Task: estimate the LAK on r2SCAN geometries result for a Ga atom (bonded to 4 O at 1.80 to 1.87 Å) (the higher in coupling of 2 such) in a-GaZnO (Ga:Zn = 5:1) (defect-free, quenched sample 3) (remark: such values missed their lab check; a learned potential made the glass).
Answer: ⁷¹Ga quadrupole coupling constant (C_Q) 18.7 MHz

Q: What does r2SCAN with semicore states give for a Ga atom (bonded to 5 O at 1.87 to 1.96 Å) in a-InGaO (In:Ga = 1:5) (defect-free, quenched sample 3) (remark: such values missed their lab check; a learned potential made the glass)?
A: The ⁷¹Ga quadrupole coupling constant (C_Q) is -18.5 MHz.

Task: estimate the LAK on r2SCAN geometries result for a Ga atom (neighbours O at 1.95, 1.97, 2.02, 2.04 and 2.10 Å; H at 1.66 Å; nearest metal Zn at 2.74 Å; 1.66 Å from the defect) at interstitial H (charge -1; as H on metal; nearest metals Ga at 1.7 Å, Zn at 1.8 Å, Ga at 2.8 Å, Ga at 3.0 Å and Ga at 3.1 Å) in amorphous In-Ga-Zn oxide (In:Ga:Zn = 1:4:1) (remark: such values missed their lab check; a learned potential made the glass; usually not the lowest form at this charge).
Answer: ⁷¹Ga quadrupole coupling constant (C_Q) -16.4 MHz and asymmetry ηQ of the quadrupole coupling tensor 0.53

Q: What does r²SCAN give for a Ga atom (bonded to 5 O; 3.17 Å from the defect) at interstitial H (charge -1; as H on metal; nearest metals Ga at 1.5 Å, Zn at 2.2 Å, Ga at 2.7 Å, Ga at 3.2 Å and Zn at 3.7 Å) in amorphous Ga-Zn oxide (Ga:Zn = 2:1) (remark: such values missed their lab check; a learned potential made the glass; usually not the lowest form at this charge)?
A: The ⁷¹Ga quadrupole coupling constant (C_Q) is -14.5 MHz and the asymmetry ηQ of the quadrupole coupling tensor is 0.82.